| compound | symmetry | functional | remark | bulk modulus [GPa] |
|---|---|---|---|---|
| AuGeBi | P3m1 | HSE06 | - | 40 |
| ZnCdMg2O4 | I-42m | PBEsol | - | 121 |
| AgCu2Mo | P4/mmm | MACE-MPA-0 (machine-learned potential) | - | 147 |
| KTlPb2Br6 | R3 | SOGGA | - | 20 |
| Zn2Pt2Si | P-3m1 | PBEsol | - | 168 |
| RbTaSI3Cl | P1 | PBEsol | - | 9 |
| SnGe4C | I-4m2 | LDA | doubtful: the cell is unstable against strain in DFT | 85 |
| Zn3Te2Se | Immm | SevenNet-l3i5 (machine-learned potential) | - | 57 |